Computed values

## Ag2V3 (space group I4/mmm)
hybrid DFT (HSE06) results
remark: doubtful: it includes the strain energy of another functional's geometry
formation energy: 0.17 eV atom⁻¹

## γ′-trinickel aluminide (space group Pm-3m), point defect Mg(Ni), 1 in 24
HSEsol results
DOS within ~0.4 eV of EF: 0.270 states/eV per atom
near-EF spin polarization: -20.31 %
total spin magnetic moment of the cell: 7.181 μ_B
max. atomic spin moment ms: 0.650 μ_B